DFT results

r2SCAN+SOC predicts that the (10-10) face of CaPt2In (P63/mmc) (7.9 Å film) (remark: doubtful) has a mean density of states in a window of roughly ±0.2 eV centred on E_F of 0.441 states/eV per atom.
DFT-PBEsol predicts that a neutral Br-on-Au antisite in Cs4AuBr3 (Cmmm) (32-atom cell, from the pure elements) has an energy of formation of -3.6 eV.
PET-MAD-S 1.6 (machine-learned potential) predicts that As substituting for Sb (site 1 of 3) in hexagonal Sb2Te (P-3m1) (1 in 24) (remark: doubtful: it includes the strain energy of another functional's geometry) has an energy of substitution of 0.1 eV.
HISS predicts that an atomically thin sheet of InGaSTe (remark: doubtful) has an electron affinity χ of 4.7 eV.
HISS gives Pb3Sn2SeTe4 (I4/mmm) a computed lowest direct bandgap of 0.418 eV.
SevenNet-l3i5 (machine-learned potential) predicts that Cs2K2CdAsP (R3m) has a G_VRH of 5.36 GPa, an aggregate Young's modulus Y (VRH) of 14.19 GPa, a highest zone-center phonon frequency of the computed cell of 303.2 cm⁻¹, a mixing energy relative to Cs2K2CdP2 and Cs2K2CdAs2 in the R-3m structure of -3.156 meV/atom, a Voigt-Reuss-Hill Poisson ratio ν_VRH of 0.323 and a polycrystalline P-wave velocity of 2.589 km s⁻¹.
BEEF-vdW gives a neutral Al-on-Fe antisite defect (AlFe) (next to 8 Fe) in D03 Fe3Al (32-atom cell) a mean density of states in a window of roughly ±0.4 eV centred on E_F of 1.005 states/eV per atom, a spin polarization around the Fermi energy of -48.36 %, a total spin moment per cell of 45.7 μB and a largest atomic spin magnetic moment of 2.460 μB.
DFT (r2SCAN) gives TaMo3Se7Cl (Cm) (far pair) a mean density of states in a window of roughly ±0.4 eV centred on E_F of 0.312 states/eV per atom.